With r2SCAN ΔSCF, we obtain for an O atom (of a hydroxyl; neighbours In at 2.25 Å (which has 3 O), In at 2.27 Å (6 O), In at 2.34 Å (6 O); H at 0.986 Å; 0.99 Å from the defect) at interstitial H (charge -1; as a hydroxyl; nearest metals In at 2.3 Å, Zn at 2.5 Å, In at 2.5 Å, In at 2.7 Å and Zn at 3.0 Å) in In-Ga-Zn oxide (amorphous, 5:1:3 metal atomic ratio) (remark: a learned potential made the glass; metals trap two of the electrons, and in HSE06 such forms are almost never as stable as charge +1; includes a lasting rearrangement of the glass; without the cell's charged background, about 0.2 eV higher per unit of positive charge) a core-level O 1s binding-energy shift (relative to its element's mean in the defect-free film) of 1.08 eV.

Calculations on an O atom (bonded to 3 Si of the surface) of adsorbed atomic O on clean hexagonal 4H-SiC(11-20) (adsorbed at an areal density of 0.93/nm²) with HSE06 ΔSCF on r2SCAN+rVV10 geometries (remark: not checked against measurements; a bond of the surface opens) yield a core-level O 1s binding-energy shift (relative to O bonded to 2 H in gaseous H2O) of -2.22 eV.

With HSE06 ΔSCF, we obtain for an O atom (bonded to 2 Si at 1.61 to 1.68 Å with an angle of 125°; 2.5 Å from the defect's centre; 0.9 Å into the amorphous SiO2 from the interface at the Si face (0001) of 4H-SiC) at an O vacancy with added H (charge +1; 0.8 Å into the amorphous SiO2 from the interface at the Si face (0001) of 4H-SiC) in a stack of N-incorporated SiO2 on the polar surfaces of 4H-SiC (remark: atoms' shifts narrowly missed their lab check; one small model of the interface; a lower structure may be missing) a core-level O 1s binding-energy shift (relative to the mean line inside the amorphous SiO2 without the defect) of 0.40 eV.

With PBEsol ΔSCF on r2SCAN+rVV10 geometries, we obtain for an O atom (in C8H19N2OW; bonded to H and W; accepting an H bond from O) of the adsorbed product of the step O-W(NtBu)2(NMe2)* + H2O → O-W(NtBu)2(OH)* + HNMe2 (earlier: W(NtBu)2(NMe2)2 binds at O-H and loses NMe2 as HNMe2) on non-crystalline InGaZnO4 carrying 6.9 OH per nm² of surface (adsorbed at an areal density of 0.86/nm²) (remark: not checked against measurements; one small patch, and a learned potential made the glass; the surface is metastable, as it has a lower form; the product may have lower forms) a core-level O 1s binding-energy shift (relative to O bonded to 2 H in gaseous H2O) of -3.35 eV.

Calculations on an O atom (neighbours Zn at 1.91 Å (which has 4 O), Zn at 1.92 Å (4 O), In at 2.09 Å (6 O)) in amorphous indium zinc oxide with an atomic In:Zn ratio of 1:3 (defect-free quenched configuration #6) with LAK ΔSCF on r2SCAN geometries (remark: not checked against measurements; a learned potential made the glass) yield a core-level O 1s binding-energy shift (relative to its element's mean in the defect-free film) of -0.22 eV.

Calculations on an O atom (neighbours Ga at 1.89 Å (which has 4 O), Ga at 1.95 Å (5 O), In at 2.11 Å (6 O)) in amorphous indium gallium oxide with an atomic In:Ga ratio of 2:1 (defect-free quenched configuration #8) with LAK ΔSCF on r2SCAN geometries (remark: not checked against measurements; a learned potential made the glass) yield a core-level O 1s binding-energy shift (relative to its element's mean in the defect-free film) of 0.40 eV.

Calculations on an O atom (bonded to 1 Al at 1.91 Å, 1 Zn at 2.05 Å and 2 In at 2.17 to 2.28 Å; 2.5 Å from the defect's centre; 0.5 Å into the amorphous InGaZn4O7 from the interface) at interstitial O (charge -2; 0.6 Å into the amorphous Al2O3 from the interface) in a stack of amorphous Al2O3 on amorphous InGaZn4O7 with r2SCAN ΔSCF on HSE06 geometries (remark: atoms' shifts narrowly missed their lab check; one small model of the interface; includes a wider rearrangement of the stack) yield a core-level O 1s binding-energy shift (relative to the same atom without the defect) of -0.61 eV.

Calculations on an O atom (bonded to C) of intact adsorbed CO on aminated monoclinic HfO2(001), with 3.8 bridging NH2 and 3.8 bridging OH per nm² (coverage 0.95 per nm²) with HSE06 ΔSCF on r2SCAN+rVV10 geometries (remark: not checked against measurements; the surface is metastable, as it has a lower form; less sure, as electrons probably drifted into a level that the hole pulls down) yield a core-level O 1s binding-energy shift (relative to O bonded to C in gaseous CO) of -2.52 eV.

With HSE06 ΔSCF on r2SCAN geometries, we obtain for an O atom (neighbours Zn at 1.97 Å (which has 4 O), Zn at 1.97 Å (4 O), Zn at 2.03 Å (5 O), In at 2.26 Å (6 O); 3.99 Å from the defect) at an O vacancy holding one H (charge -1; as H on metal; the missing O was bonded to 4 In; nearest metals In at 1.5 Å, In at 2.1 Å, In at 2.2 Å, In at 2.5 Å and Zn at 3.7 Å) in In-Ga-Zn oxide (amorphous, 5:1:6 metal atomic ratio) (remark: not checked against measurements; a learned potential made the glass; it may ionize in a larger cell; metals trap two of the electrons, and in HSE06 such forms are almost never as stable as charge +1; without the cell's charged background, about 0.2 eV higher per unit of positive charge) a core-level O 1s binding-energy shift (relative to its element's mean in the defect-free film) of -0.21 eV.

Calculations on the Hg_Ge defect in rutile GeO2 (charge -2, atom: O with 2 Ge at 1.79 to 1.80 Å and 1 Hg at 2.19 Å, 2.2 Å from the defect) with r2SCAN ΔSCF (remark: such values missed their lab check) yield a core-level O 1s binding-energy shift (relative to the perfect crystal) of -1.80 eV, an initial-state part of the O 1s shift (relative to the perfect crystal) of -1.82 eV and a final-state (screening) part of the O 1s shift (relative to the perfect crystal) of 0.02 eV.

With PBEsol ΔSCF on r2SCAN geometries, we obtain for the Ti_Hf-La_Zr complex in ordered Hf0.5Zr0.5O2 (space group Pc) (polar orthorhombic phase, Hf and Zr in alternate (001) planes, charge -1, atom: O with 1 Ti at 1.85 Å, 1 Zr at 2.11 Å and 1 La at 2.25 Å, 1.9 Å from the defect) (remark: such values missed their lab check) a core-level O 1s binding-energy shift (relative to the same site in the perfect crystal) of -0.30 eV and a core-level O 1s binding-energy shift (relative to the mean over O's sites in the perfect crystal) of -0.52 eV.

Calculations on an O atom (bonded to 1 Si at 1.60 Å and 1 In at 2.08 Å with an angle of 135°; 2.4 Å from the defect's centre; 0.7 Å into the amorphous SiO2 from the interface) at interstitial H (charge +1; 0.6 Å into the amorphous InGaZnO4 from the interface) in a stack of model 2 of an amorphous SiO2 film on amorphous InGaZnO4 with PBEsol ΔSCF on HSE06 geometries (remark: atoms' shifts narrowly missed their lab check; one small model of the interface; atoms move off their sites; includes this model's interface dipole) yield a core-level O 1s binding-energy shift (relative to the mean line inside the amorphous InGaZnO4 without the defect) of 1.14 eV, an initial-state part of the O 1s shift (relative to the mean line inside the amorphous InGaZnO4 without the defect) of 0.29 eV and a final-state (screening) part of the O 1s shift (relative to the mean line inside the amorphous InGaZnO4 without the defect) of 0.85 eV.